DFT results

We ran LAK on r2SCAN geometries on an O atom (bonded to 2 In and 1 Ga at 1.84 to 2.15 Å) in a-InGaZnO4 model prepared by cooling at 3 K/ps (no defects, quench #3) (remark: such values missed their lab check; a learned potential made the glass) and found that its quadrupole coupling C_Q of ¹⁷O is 4.92 MHz.
When an O atom (bonded to 3 Ga; 3.54 Å from the defect) at interstitial H (charge -1; as H on metal; nearest metals Ga at 1.6 Å, Zn at 1.8 Å, Ga at 3.0 Å, Ga at 3.3 Å and Zn at 3.4 Å) in amorphous In-Ga-Zn oxide (In:Ga:Zn = 1:3:2) is calculated with LAK on r2SCAN geometries (remark: such values missed their lab check; a learned potential made the glass; usually not the lowest form at this charge), the quadrupole coupling C_Q of ¹⁷O is 4.72 MHz.
We ran LAK on r2SCAN geometries on an O atom (bonded to 1 Ga and 3 Zn; 3.32 Å from the defect) at an O vacancy (charge 0; the missing O was bonded to 1 In, 1 Ga and 2 Zn; nearest metals In at 1.4 Å, Zn at 1.8 Å, Zn at 2.6 Å, Ga at 3.0 Å and Ga at 3.6 Å) in amorphous 3:1:2 indium-gallium-zinc oxide (remark: such values missed their lab check; a learned potential made the glass) and found that its quadrupole coupling C_Q of ¹⁷O is -2.29 MHz.
We ran LAK on r2SCAN geometries on an O atom (bonded to 3 Ga at 1.83 to 2.02 Å) in amorphous Ga2O3 (a-Ga2O3) (no defects, quench #2) (remark: such values missed their lab check; a learned potential made the glass) and found that its quadrupole coupling C_Q of ¹⁷O is 5.36 MHz.